Calculated properties

Dion–Jacobson layered perovskite CsLaNb₂O₇ (uniaxial strain ∥ [100]: +2%) was studied in RPBE, where its CBM effective mass equals 0.51 m_0.

Within r2SCAN, rhombohedral Ru₄PbSi₃ [R3, #146] is found to have a formation energy from the elements of -0.22 eV/atom.

Within PBE, tetragonal KYTi₂O₆ [P4/mmm, #123] (3 GPa) (remark: doubtful) is found to have a CBM effective mass of 0.58 m_0.

trigonal In₃GaSe₃S [P3m1, #156] (1 GPa) was studied in r²SCAN+D3(BJ), where its V/N equals 26.7 Å³ per atom.

K2ReCl3Br3 [R3m] was studied in LDA, where its net spin moment equals 0.33 μB/atom.

orthorhombic W₂Mo [Fmmm, #69] was studied in PBE, where its V/N equals 16.1 Å³ per atom.

Within PBEsol, rhombohedral CaSrNF [R3m, #160] (biaxial ε∥ = -0.5%, (0001) plane) is found to have a strain component in the direction normal to (0001) of 0.339 %.

A sheet of MnFeSSe (-2.4% uniaxial strain in its plane, at right angles to a shortest lattice vector) was studied in LDA (remark: doubtful), where its net spin moment equals 0.31 μB/atom.

Within PBEsol, rhombohedral Hf₃Ge₃N₈ [R3, #146] (remark: doubtful: the cell is unstable against strain in DFT) is found to have a second-order elastic constant C11 of 96.33 GPa, a second-order elastic constant C12 of 176.2 GPa, a second-order elastic constant C13 of 133.1 GPa, a second-order elastic constant C33 of 242.6 GPa and a second-order elastic constant C44 of 21.84 GPa.

NaCl-type NaI (biaxial ε∥ = +2.4%, (001) plane) was studied in GW (G0W0 from LDA), where its calculated Eg (direct) equals 5.562 eV. Experiment gives unstrained NaI (Fm-3m) a band gap of 5.86 eV.

cubic SrZrFe₄ [F4̄3m, #216] was studied in PBE (remark: doubtful), where its density of states at the Fermi level equals 1.219 states/eV per atom and its spin polarization near the Fermi level equals -70.07 %.

Sc3AlN4 [Cmmm] was studied in MACE-MPA-0+D3(BJ) (machine-learned potential), where its shear modulus (VRH average) equals 162.4 GPa, its Young's modulus (Voigt–Reuss–Hill average) equals 396.8 GPa, its Poisson's ratio from the Hill-averaged bulk and shear moduli equals 0.221, its polycrystalline longitudinal sound velocity equals 10.27 km/s, its transverse sound velocity vt of the polycrystalline aggregate equals 6.145 km/s and its Debye temperature ΘD from the average sound velocity equals 924.1 K.